## isolated neutral Co–Bi atom pair, lowest electronic state found
scalar-relativistic r2SCAN results
ΔE from the lowest to the next-lowest electronic configuration found at R = 1.5 Å: 0.04 eV
ΔE from the lowest to the next-lowest electronic configuration found at R = 1.6 Å: 0.05 eV
ΔE from the lowest to the next-lowest electronic configuration found at R = 1.8 Å: 0.39 eV
ΔE from the lowest to the next-lowest electronic configuration found at R = 2 Å: 0.16 eV
ΔE from the lowest to the next-lowest electronic configuration found at R = 2.2 Å: 0.01 eV

## one antimony atom on an unsupported, defect-free monolayer of GaS
rev-vdW-DF2 on r2SCAN+rVV10 geometries results
remark: not checked against measurements; assumes that the spin changes freely
out-of-plane migration barrier through the layer from the landing site: 2.45 eV

## BCl* on Ru(0001)
rev-vdW-DF2 results
Bader charge on the adsorbate (net): -0.08 e
change in work function due to adsorption of one adsorbate per 1.02 nm²: 0.14 eV
upper end of the adsorbate's harmonic vibrational spectrum: 860 cm⁻¹

## free-standing HfO2 slab (parent phase: non-polar orthorhombic Pbcn, orientation: (010), cation layers: 5), indexed on a 4.9 × 5.7 × 5.2 Å cell, bare
r2SCAN+rVV10 results
remark: not checked against measurements; the k-mesh can miss a band edge
electron affinity from the bulk CBM, averaged over both surfaces: 2.45 eV

## vacancy-compensated Gd-doped Hf0.5Zr0.5O2 in the antipolar Pbca structure, 6.25% Gd on cation sites, 1.56% V_O on O sites, clamped to the polar phase's (111) plane at +1% biaxial strain, in its own lowest orientation, one quasi-random Hf15Zr15Gd2O63 cell
r2SCAN+rVV10 results
effective coordination of Gd atoms: 6.5
average bond length of Gd: 2.303 Å
effective coordination of Hf atoms: 6.8
average bond length of Hf: 2.140 Å
effective coordination of Zr atoms: 6.7
average bond length of Zr: 2.153 Å

## second intermediate in the aqueous cleavage of the Si-O bond of Si(OPO(OH)2)(OSiH3)2-OSiH3 (a cluster model of SiO2) by water, 3 further explicit waters, in pure water, associative path; at this point: adduct
B3LYP-D4/C-PCM results
Si–O distance to the leaving group: 1.687 Å

## amorphous indium gallium oxide with an atomic In:Ga ratio of 3:1, O atom (of a hydroxyl; neighbours Ga at 1.91 Å (which has 5 O), Ga at 1.95 Å (5 O); H at 0.978 Å; 0.98 Å from the defect) at interstitial H (charge +1; as a hydroxyl; nearest metals Ga at 2.4 Å, In at 2.5 Å, Ga at 2.5 Å, In at 2.6 Å and In at 3.3 Å)
r2SCAN ΔSCF results
remark: a learned potential made the glass; without the cell's charged background, about 0.2 eV higher per unit of positive charge
O 1s XPS binding energy shift vs. the mean over O atoms in the defect-free film: 1.54 eV

## a-SiO2 with a surface OH coverage of 4.1 per nm², reaction O-H* + Ru(tmm)(CO)3 → O-Ru(CO)3(tmm·H)* (Ru(tmm)(CO)3 = tricarbonyl(trimethylenemethane)ruthenium) at a full inhibitor layer of butyl(dimethylamino)dimethylsilane (bound by SiMe2(nBu)(NMe2) + H* → SiC6H15* + C2H7N; 2.1 per nm²), less one molecule per cell,, 1.45 nm² cell
optB88-vdW//r2SCAN+rVV10 results
remark: not checked against measurements; one patch of a glass that a learned potential made; the slab has a lower form
ΔE, separated reactants → adsorbed products: -0.86 eV

## silicon-rich amorphous SiN:H containing 13 at.% hydrogen (modeled as Si52N56H16), reaction Si-N + H2O → Si-OH + H-N of one molecule with one Si-N bond, at one 1.75 Å bond picked for a low transition state, with the attacked Si bonded to 3 N and 1 Si, and the leaving N to 1 H and 2 Si at angles of 109° and 123° to the bond
rev-vdW-DF2 on r2SCAN+rVV10 geometries results
remark: not checked against measurements; the glass is a bond-switching model
energy of the molecular precursor state relative to the gas-phase molecule plus the empty glass: -0.52 eV

## tetragonal (P42/nmc) HfO2:Al with Al at a cation-site fraction of 12.5% and compensating V_O at an O-site fraction of 3.12%, clamped to the polar phase's (001) plane at -2% biaxial strain, in its own lowest orientation, one quasi-random Hf28Al4O62 cell
r2SCAN results
remark: the same calculation in r2SCAN+rVV10 missed its lab check; the tetragonal cell is distorted, and is tetragonal only on average
⟨ε^S⟩, static relative permittivity: 24.3
static εzz at fixed strain (z along both the film normal and the fourfold axis): 18.0
smallest principal component of the clamped static dielectric tensor: 17.7
intermediate principal value of the clamped static dielectric tensor: 22.9
greatest principal value of the static relative permittivity tensor at zero strain change: 32.4

## gaseous FeCl2(CO)4⁻, doublet, anion of: tetracarbonyldichloroiron
ωB97X-D3(BJ) results
zero-point energy EZP: 0.966 eV

## the gas-phase dissociative electron attachment e⁻ + AlCl(NH2) → AlCl⁻ + NH2
r2SCAN-D4//ωB97X-D3(BJ) results
remark: not checked against measurements
thermodynamic threshold (T = 0 K): 2.33 eV

## [In(C2H7NO)(OH)(H2O)3]²⁺ dissolved in water, distorted octahedral, singlet, ligand bound by 1 alcohol OH and 1 amine N, protonated at coordinated alcohol O; ligand, in any protonation state: ethanolamine
ωB97M-V/SMD//B3LYP-D4 with no outer waters results
IAO partial charge of In: 1.63 e
intrinsic atomic orbital charge on the ethanolamine ligand: 0.45 e
average IAO charge per water ligand: 0.17 e
IAO partial charge of the OH ligand: -0.60 e
IAO charge on the most positive H: 0.442 e

## isolated neutral Li–In atom pair, lowest electronic state found, spin-unrestricted
scalar-relativistic CCSD(T) results
remark: unlike r2SCAN's
number of unpaired electrons (nα − nβ) at r = 2.4 Å: 0.00

## intermediate of the gas-phase ligand exchange Cu(Me-amd) + AlCl3 → CuCl + Al(Me-amd)Cl2, singlet, with both the old and the new bonds; Me-amd: N,N'-dimethylacetamidinate
ωB97M-V//ωB97X-D3(BJ) results
remark: not checked against measurements
H − H(separated reactants) at 298 K: -298.0 kJ/mol

## ZrO2:Ba (Pca2₁, 6.25% cation-site substitution, 3.12% of O sites vacant for charge balance), (001) film at -2% biaxial strain, one quasi-random Zr30Ba2O62 cell
LDA results
remark: not checked against measurements
a-axis lattice constant: 5.149 Å
b lattice parameter: 4.911 Å
unit-cell dimension along the c axis: 5.161 Å

## otherwise hydrogen-covered 4H-SiC(000-1), reaction SiH2Cl2(g) → SiH2Cl* + Cl* (dissociative adsorption) at two neighbouring top atoms (bare C and bare C), 0.98 nm² cell
transition-state theory on RPBE//r2SCAN+rVV10 results
remark: r2SCAN+rVV10 missed its lab check on barriers; a barrierless path may exist; a spin crossing wasn't calculated; its electronic state is in doubt
log rate (base 10, s⁻¹ per free site) with the gas at 1 Torr as the initial state, at 1100 °C: -0.7
log rate (base 10, s⁻¹ per free site) with the gas at 1 Torr as the initial state, at 1350 °C: -0.2
log rate (base 10, s⁻¹ per free site) with the gas at 1 Torr as the initial state, at 1600 °C: 0.3

## Ti-doped polar orthorhombic Hf0.5Zr0.5O2 (Pca2₁) with Ti on 6.25% of cation sites, (001) film at -2% biaxial strain, one quasi-random Hf15Zr15Ti2O64 cell, uniform polarization reversal with the polar and spacer layers swapping roles
PBEsol results
remark: the same calculation in r2SCAN+rVV10 missed its lab check; real films switch at far lower fields
forward intrinsic coercive field (maximum-slope estimate from the switching path): 15.6 MV/cm
intrinsic Ec from the steepest slope of the path (backward): 15.7 MV/cm

## the gas-phase dissociative electron attachment e⁻ + InCp → In + Cp⁻
PBE0-D3(BJ)//ωB97X-D3(BJ) results
remark: not checked against measurements
thermodynamic threshold (T = 0 K): 1.39 eV

## gaseous GaMe2(OSiMe3)
PBE0-D3(BJ) results
dipole moment: 1.55 D
HOMO level: -7.43 eV
calculated HOMO–LUMO gap: 6.96 eV
zero-point vibrational correction: 490.0 kJ/mol
standard-state entropy at 298 K: 521 J/(mol K)
harmonic wavenumber of the strongest infrared band: 995 cm⁻¹

## the aqueous cleavage of the Si-O bond of Si(NH2)(OH)2-OSiH3 (a cluster model of silicon oxynitride) by water, 3 further explicit waters, in pure water, associative path
DLPNO-CCSD(T)/CBS//B3LYP-D4 plus ωB97M-V/SMD solvation results
remark: this method missed its lab check; probably overstates the barrier, as another protonated group would leave first
Gibbs free energy barrier at 25 °C (largest rise from the reactants or any preceding minimum): 76.3 kJ/mol
base-10 logarithm of the per-bond Eyring rate (s⁻¹) in neat water at 25 °C: -0.6

## aqueous equilibrium [HfF4(H2O)2] + F⁻ ⇌ [HfF5(H2O)2]⁻
LC-ωPBE-D3(BJ)/SMD//B3LYP-D4 with no outer waters results
remark: the same calculation in ωB97M-V/SMD missed its lab check; the method's mean absolute error on like measurements is 8.8 log units
decadic logarithm of the complexation constant at 25 °C: 13.4

## amorphous LaAlO3 network, reaction La-O + H2O → La-OH + H-O of one molecule with one La-O bond, at one 2.67 Å bond picked as typical, with the attacked La bonded to 7 O, and the leaving O to 1 Al and 3 La at angles of 100°, 102° and 103° to the bond
PBE0-D3(BJ) on r2SCAN+rVV10 geometries results
remark: a learned potential made the glass
calculated E_LUMO − E_HOMO at Γ for the starting cell without the molecule: 6.00 eV

## bare Mo(110) surface, reaction C2H5S* → C2H5* + S* at a full inhibitor layer of diethyl sulfide (bound by Et2S → C2H5S* + C2H5*; 2.6 per nm²), 1.54 nm² cell
r2SCAN+rVV10 results
remark: this method missed its lab check on layers' densities and losses; other bonds change too; the reference surface relaxed to a lower form
activation barrier: 0.53 eV

## amorphous indium zinc oxide with an atomic In:Zn ratio of 1:1, In atom (bonded to 6 O; 3.94 Å from the defect) at an O vacancy (charge 0; the missing O was bonded to 3 In and 1 Zn; nearest metals Zn at 1.9 Å, In at 2.1 Å, In at 2.2 Å, In at 2.7 Å and Zn at 3.3 Å)
LAK on r2SCAN geometries results
remark: such values missed their lab check, which had only other elements; a learned potential made the glass; the structure isn't a minimum in HSE06; it may ionize in a larger cell
¹¹⁵In quadrupolar coupling constant C_Q: -172 MHz

## single Cu atom on suspended monolayer h-BN with a six-atom nanopore (one ring missing), where it lands, in a periodic sheet of 66 atoms
r2SCAN+rVV10 results
highest occupied molecular orbital (HOMO) energy with respect to the vacuum on the atom's side of the sheet: -4.22 eV
ε_LUMO relative to E_vac on the atom's side: -3.18 eV

## Cu [Fm-3m], cleavage through a sheet of Ge on Cu sites in the (111) plane, 4.52 Ge per nm² or 1 per 4 primitive cells of the plane, neutral cell, cut between atomic planes 2.06 Å apart
PBEsol on rescaled r2SCAN geometries results
remark: not checked against measurements
relaxed work of separation W_sep (both surfaces combined): 2.70 J/m²

## alpha-Al2O3 [#167], Ge-on-Al substitution (Ge_Al), charge +1, no free-carrier scattering, 1e20 defects/cm³, averaged over directions
HSE06 (partly with r2SCAN force constants) + T-matrix and Boltzmann transport results
remark: the same calculation in r2SCAN missed its lab check on dopants that give free carriers; the defect's scattering is probably a little low
κph at room temperature for a 20 nm phonon-boundary scattering length: 11.7 W/m-K
κph at room temperature for a 100 nm phonon-boundary scattering length: 18.8 W/m-K
κph at room temperature for a 1000 nm phonon-boundary scattering length: 27.5 W/m-K

## cubic Ni [#225], Ag impurity on the (111) surface, unreconstructed, with the B step (close-packed, with a triangular microfacet), on the vicinal (332) surface with terraces 11.3 Å wide, one Ag per 7.3 Å of step, with Ag in place of a top-layer Ni atom in the terrace's middle
PBEsol results
height h above the ideal (unrelaxed) terrace: 0.42 Å
minimum Ag-Ni distance: 2.54 Å

## bond-breaking step that turns adsorbed HCHO into adsorbed CH2 plus oxygen adatom on Al/Sc-terminated Al3Sc(111)
harmonic transition-state theory on RPBE//rev-vdW-DF2 results
log10 of the forward rate coefficient in s⁻¹ at 200 °C: 6.2
log10 of the forward rate coefficient in s⁻¹ at 300 °C: 7.5
log10 of the forward rate coefficient in s⁻¹ at 400 °C: 8.4
common logarithm of the rate constant of the back reaction in s⁻¹ per site, at 300 °C and unit coverages: -8.8
log10 of the reactive sticking coefficient at 300 °C: 0.0

## Si(100)-(2×1), with one NH2 and one H on each dimer, and every NH2 on the same side of the row, band of the antisymmetric N-H stretch of NH2 bonded to Si (the higher in wavenumber of 2 such; one mode per cell) at the reacting site after the step N-H* + MoO2Cl2 → N-MoO2Cl* + HCl, 1.2 nm² cell
PBEsol results
remark: the product may have lower forms
average length of the stretching bonds: 1.021 Å

## ion-pair process e⁻ + Rh(CO)(NH3) → [Rh(CO)]⁻ + [NH3]⁺ + e⁻ (gas phase)
CCSD(T)//ωB97X-D3(BJ) results
remark: not checked against measurements
thermodynamic threshold (T = 0 K): 10.11 eV